GeSSe, ultrathin sheet, isotropic in-plane strain of -2% / MACE-MPA-0 (machine-learned potential) / energy relative to the unstrained cell 9.495 meV/atom / mean in-plane stress, positive in tension -2.283 N/m
Cs$_{2}$InSbBr$_{6}$ (space group Fm$\bar{3}$m), -3% biaxial (111) strain at constant perpendicular cell length / PBE / energy relative to the unstrained cell 8.029 meV/atom / mean in-plane stress, positive in tension -1.122 GPa
rocksalt magnesium sulphide, +2% biaxial (001) strain at constant perpendicular cell length / PET-OMAD-S (machine-learned potential) / energy relative to the unstrained cell 7.121 meV/atom / mean in-plane stress, positive in tension 3.127 GPa
GaSn$_{11}$ (space group Cm), ε$_{biax}$ = -0.8% in the (001) plane / PBEsol (remark: doubtful) / energy relative to the unstrained cell 1.025 meV/atom
lithium orthoantimonate (space group I4/mmm), +2.4% biaxial (001) strain at constant perpendicular cell length / PET-OMAD-S (machine-learned potential) / energy relative to the unstrained cell 10.10 meV/atom / mean in-plane stress, positive in tension 6.900 GPa
MgZnO2 (space group Pmc21), +2% uniaxial strain along [100] / PBEsol / energy relative to the unstrained cell 1.765 meV/atom / uniaxial stress, positive in tension 2.342 GPa
Sn$_{2}$PtS$_{4}$Se$_{2}$, ultrathin sheet, isotropic in-plane strain of -1.6% / PBE / energy relative to the unstrained cell 5.721 meV/atom / mean in-plane stress, positive in tension -1.486 N/m
Mg7SeTe6 (space group R-3m), +1.2% biaxial strain in the (0001) plane / PET-OMat-S+D3(BJ) (machine-learned potential) / energy relative to the unstrained cell 2.300 meV/atom / mean in-plane stress, positive in tension 1.228 GPa
ordered W$_{0.5}$Mo$_{0.5}$N (space group Pmm2), ε$_{biax}$ = +4.5% in the (010) plane / r²SCAN (remark: doubtful: it includes the strain energy of another functional's geometry) / energy relative to the unstrained cell 95.47 meV/atom
In$_{2}$Ga$_{5}$N$_{7}$ (space group I$\bar{4}$m2), ε$_{biax}$ = -1.6% in the (001) plane / PBEsol / energy relative to the unstrained cell 4.610 meV/atom / mean in-plane stress, positive in tension -3.668 GPa
YScTa$_{2}$O$_{8}$ (space group P2), uniaxial strain ∥ [010]: +2% / PBE / energy relative to the unstrained cell 1.740 meV/atom / uniaxial stress, positive in tension 2.293 GPa
bismuth sulfide bromide, ultrathin sheet, isotropic in-plane strain of +0.75% / PET-OMat-S (machine-learned potential) / energy relative to the unstrained cell 0.782 meV/atom / mean in-plane stress, positive in tension 0.415 N/m
MnFeCo$_{6}$ (space group P4/mmm), ε$_{biax}$ = +1.6% in the (110) plane / SevenNet-0 (machine-learned potential) / energy relative to the unstrained cell 4.767 meV/atom / mean in-plane stress, positive in tension 4.358 GPa
β-K$_{2}$Hg$_{3}$Ge$_{2}$S$_{8}$, uniaxial strain ∥ [100]: -1.5% / PBEsol / energy relative to the unstrained cell 0.308 meV/atom / uniaxial stress, positive in tension -0.235 GPa
HfZr2SnO8 (space group Amm2), +1% biaxial strain in the (010) plane, other dimensions held / CHGNet 0.3.0 (machine-learned potential) / energy relative to the unstrained cell 2.155 meV/atom / mean in-plane stress, positive in tension 2.829 GPa
Pd$_{5}$NiGe$_{3}$ (space group Amm2), -2.4% biaxial (001) strain at constant perpendicular cell length / SevenNet-l3i5 (machine-learned potential) / energy relative to the unstrained cell 18.80 meV/atom / mean in-plane stress, positive in tension -9.085 GPa